First-principles data

Within DFT-PBEsol, a neutral missing Al atom (8-fold site) in Ni₃Cu₃Al₂ (space group R3m) (periodic cell with 32 atoms) is found to have a density of states within about 0.4 eV of the Fermi level of 0.590 states/eV per atom. Within vdW-DF2, a neutral missing Ni atom (next to 8 Al, 5 Ni and 1 Ru) in RuCo₂Ni₃Al₆ (space group Pmm2) (periodic cell with 24 atoms) is found to have a density of states within about 0.4 eV of the Fermi level of 0.433 states/eV per atom and a spin polarisation near the Fermi level of 2.99 %.